Calculated properties

1. pristine Co(0001), surface Co atom (bonded to 9 Co, and to Cl and Hf of the adsorbate; 0.1 Å above the adsorbate-free surface's top heavy atom; one of 2 alike) beside intact adsorbed HfCp2Cl2, coverage 1.19 per nm²: r2SCAN on r2SCAN+rVV10 geometries atoms-in-molecules (AIM) charge on Co in the ground state -0.05 e, Co Bader charge (core-hole state, incl. hole charge) -0.13 e, on-site spin magnetic moment μs of Co (ground state, no core hole) 1.79 Bohr magnetons, site-resolved Co spin moment after core-hole creation 0.43 Bohr magnetons
2. HfO2(-111) (monoclinic, clean surface), Co atom (bonded to 7 C, and to Hf of the surface) of intact adsorbed CoCp(CO)2, coverage 0.76 per nm²: r2SCAN on r2SCAN+rVV10 geometries atoms-in-molecules (AIM) charge on Co in the ground state 0.52 e, Co Bader charge (core-hole state, incl. hole charge) 0.41 e, increase in the adsorbate's Bader electron population with the core hole (an overestimate of the charge transfer) 0.25
3. an extra Co atom in amorphous GeSe, charge -1, mean over cells' lowest sites: r²SCAN (remark: a learned potential made the glass; charge or spin leaves the guest in some cells) electrons lost by Co according to Bader charge analysis 0.30 e, total magnetization 2 Bohr magnetons
4. isolated Co atom dissolved in compacted a-SiO2, charge 0, mean over cells: r²SCAN (remark: the glass is a bond-switching model; an electronic state is unsure) Q_Bader(Co) at the saddle point of the migration path 0.34 e, total magnetization at the diffusion saddle point 3 Bohr magnetons, nearest-neighbor distance of Co at the transition state of migration 2.12 angstrom, strain energy of the amorphous host at the migration saddle point 0.77 eV
5. additional cobalt atom in the amorphous Al2SiO5 matrix, charge 0, mean over cells: r²SCAN (remark: a learned potential made the glass) QTAIM charge of Co at the start of migration 0.21 e, net magnetic moment (spin) before the hop 1 Bohr magnetons, NN distance of Co (initial state, IS, of the migration path) 1.88 angstrom, strain energy of the amorphous host at the initial state of the hop 2.34 eV
6. ZrC [Fm-3m], point defect Co_C: r²SCAN QTAIM atomic charge q(Co) -0.93 e, magnetic moment on the Co atom 1.62 Bohr magnetons, trace of the relaxation volume tensor 10.9 Å3, shortest Co-Zr interatomic distance 2.54 angstrom
7. additional cobalt atom in the amorphous MgAl2O4 matrix, charge +2, mean over cells' lowest sites: r²SCAN (remark: a learned potential made the glass) electrons lost by Co according to Bader charge analysis 1.30 e, total magnetization 3 Bohr magnetons
8. additional cobalt atom in the amorphous Y2Si2O7 matrix, charge 0, mean over cells: r²SCAN (remark: a learned potential made the glass) Q_Bader(Co) at the saddle point of the migration path 0.32 e, total magnetization at the diffusion saddle point 1 Bohr magnetons, nearest-neighbor distance of Co at the transition state of migration 1.93 angstrom, strain energy of the amorphous host at the migration saddle point 0.56 eV
9. pristine CoSi2(111) terminated by a complete Si–Co–Si triple layer, surface Co atom (bonded to 7 Si, and to Al of the adsorbate; 0.6 Å below the adsorbate-free surface's top heavy atom) beside intact adsorbed AlMeCl2, coverage 0.91 per nm²: r2SCAN on r2SCAN+rVV10 geometries (remark: at best metastable, as a reacted form is lower) atoms-in-molecules (AIM) charge on Co in the ground state -1.58 e, Co Bader charge (core-hole state, incl. hole charge) -1.24 e
10. Ge [Fd-3m], interstitial cobalt at a coherent (111) twin boundary, charge +1: r²SCAN cobalt Bader net charge at the most energetically favourable site within the fault 0.20 e, shortest interatomic distance from Co at its lowest-energy position in the fault 2.315 angstrom, QTAIM charge of Co at a site remote from the fault 0.37 e, nearest-neighbor distance of Co far from the fault 2.516 angstrom